LAK run on anti-ThCr2Si2-type La2BiO2 finished: electronic DOS in a window of about ±0.4 eV centered on the Fermi energy = 0.160 states/eV per atom
r²SCAN run on Ag2Co2AlGaO6 (space group Pmm2) (remark: not the ground state) finished: electronic DOS in a window of about ±0.4 eV centered on the Fermi energy = 0.062 states/eV per atom, spin polarization near the Fermi level = -63.07 %, largest on-site spin moment = 2.467 μ_B
PW91 run on Ag9Au5 (space group P3m1) (remark: doubtful) finished: electronic DOS in a window of about ±0.4 eV centered on the Fermi energy = 0.279 states/eV per atom
PBE+D3(BJ) run on NaAgSn (space group P63/mmc), Al substituting for Sn, 1 in 12 finished: electronic DOS in a window of about ±0.4 eV centered on the Fermi energy = 0.365 states/eV per atom
r²SCAN+rVV10 run on AuIn2 (space group P4/nmm) (remark: doubtful) finished: electronic DOS in a window of about ±0.4 eV centered on the Fermi energy = 0.353 states/eV per atom
LDA run on Hf2ZrTiN4 (space group C2/m), neutral Ti-on-Zr antisite, 32-atom cell finished: electronic DOS in a window of about ±0.4 eV centered on the Fermi energy = 0.383 states/eV per atom
GGA-PBE run on TaW3Se8 (space group P-6m2), P substituting for Se (site 2 of 4), 12.5% P (remark: doubtful) finished: electronic DOS in a window of about ±0.4 eV centered on the Fermi energy = 0.381 states/eV per atom
LDA run on trigonal SnSi2Ge3 (space group P3m1), neutral Ge antisite on the Si site (Ge_Si) (site 1 of 2), 24-atom cell finished: electronic DOS in a window of about ±0.4 eV centered on the Fermi energy = 0.077 states/eV per atom
LAK run on fluorite-type platinum dialuminide, neutral Pt vacancy defect (v_Pt), 48-atom cell finished: electronic DOS in a window of about ±0.4 eV centered on the Fermi energy = 0.363 states/eV per atom
rSCAN run on tetragonal BaAl4 (space group I4/mmm), neutral Ba vacancy defect (v_Ba), 45-atom cell finished: electronic DOS in a window of about ±0.4 eV centered on the Fermi energy = 0.262 states/eV per atom
GGA-PBEsol run on OsO2 (space group P42/mnm), Ta substituting for Os, 1 in 8 finished: electronic DOS in a window of about ±0.4 eV centered on the Fermi energy = 0.541 states/eV per atom
GGA-PBEsol run on Mn2IrPd (space group C2/m), neutral Pd vacancy, 32-atom cell finished: electronic DOS in a window of about ±0.4 eV centered on the Fermi energy = 1.002 states/eV per atom, spin polarization near the Fermi level = 1.61 %, net spin magnetic moment per cell = 0.150 μ_B, largest on-site spin moment = 3.092 μ_B
GGA-PBE run on rhombohedral ordered Hf0.25Ti0.75N (space group R-3m), neutral Ti vacancy defect (v_Ti) (site 2 of 2), 32-atom cell finished: electronic DOS in a window of about ±0.4 eV centered on the Fermi energy = 0.344 states/eV per atom
GGA-PBEsol run on A15 Ti3Au, neutral Ti vacancy defect (v_Ti), 32-atom cell finished: electronic DOS in a window of about ±0.4 eV centered on the Fermi energy = 1.160 states/eV per atom
r²SCAN run on TaNb2C3 (space group P2/m), neutral C vacancy (site 2 of 4), 24-atom cell finished: electronic DOS in a window of about ±0.4 eV centered on the Fermi energy = 0.339 states/eV per atom
r²SCAN run on monoclinic TiPdSi2 (space group P2_1/m) (remark: doubtful: the average over energy may be far from the value at the Fermi level itself, and can even change the other way) finished: electronic DOS in a window of about ±0.4 eV centered on the Fermi energy = 0.367 states/eV per atom